A surface Ru atom (bonded to 9 Ru, and to N of the adsorbate; level with the adsorbate-free surface's top heavy atom) beside intact adsorbed imidazole on clean Ru(0001) surface (adsorbed at an areal density of 0.99/nm²) was studied in r2SCAN on r2SCAN+rVV10 geometries, where its net Bader charge of the ruthenium atom in the ground state equals 0.13 e and its Bader charge on Ru in the core-hole state, including the charge of the hole equals -0.16 e.